First-principles data

Formula & System & Method & Remark & Result \\
\hline
tetragonal PbTiO$_{3}$(001) thin film (space group P4mm) with platinum (001) top and bottom electrodes shorted together & 17 cation planes thick, ending in PbO, fcc Pt strained to fit the film, abrupt single-domain model, with Ca in place of all the outermost cations at its top interface, polarized away from the top interface & r2SCAN+rVV10 & the same calculation in HSE06 missed its lab check & electron SBH at the interface on the tail side of the polarization vector 1.59 eV; Schottky barrier for electrons Φ$_{Bn}$ (P toward the contact) 1.02 eV; depth of the valence-band maximum below the electrode Fermi level (P away from the interface) 0.42 eV; hole SBH at the interface on the head side of the polarization vector 1.00 eV \\
InGaZnO$_{4}$ with an amorphous structure & In atom (bonded to 5 O; 3.55 Å from the defect) at an O vacancy holding one H (charge -1; as H on metal; the missing O was bonded to 2 In, 1 Ga and 1 Zn; nearest metals In at 2.1 Å, Ga at 2.1 Å, Zn at 2.2 Å, In at 2.3 Å and Zn at 3.3 Å) & r2SCAN & not checked against measurements; a learned potential made the glass; it may ionize in a larger cell; metals trap two of the electrons, and in HSE06 such forms are almost never as stable as charge +1; without the cell's charged background, about 0.2 eV higher per unit of positive charge; with the core hole its sign may differ & initial-state In 1s core-level binding energy shift relative to the In average in the defect-free film 0.11 eV; ΔE$_{B}$(In 1s, initial state) with respect to the same site in the defect-free cell 0.08 eV \\
bare W(110) slab & reaction Hf(NMe2)4 → C8H23HfN4* + H* (by C-H scission; Hf(NMe2)4 = tetrakis(dimethylamido)hafnium) at a full inhibitor layer of 1,2,4-triazole (bound by triazole → C2H3N3*; 2.7 per nm²), 1.48 nm² supercell, gas pressure 10 Pa & transition-state theory on r2SCAN+rVV10 & not checked against measurements; assumes that the H is carried off; with estimated vibrations & log₁₀ of the net reaction rate per surface site (s⁻¹) at 150 °C, side reactions ignored 4.1; log₁₀ of the net reaction rate per surface site (s⁻¹) at 250 °C, side reactions ignored 3.8; log₁₀ of the net reaction rate per surface site (s⁻¹) at 350 °C, side reactions ignored 2.5 \\
the reaction H2* → 2 H* on Rh(111) precovered with 2.5 (EtCp) per nm² & 1.57 nm² cell & harmonic transition-state theory on r2SCAN+rVV10//rev-vdW-DF2 & the same calculation in rev-vdW-DF2 missed its lab check on clean surfaces' barriers; the slab's lower magnetic state isn't used & log10 k$_{b}$ (s⁻¹ per site, unit coverages) at 300 °C 6.3; log10 of the probability of reaction per impinging gas molecule at 300 °C, provided the layer does not block it -0.2 \\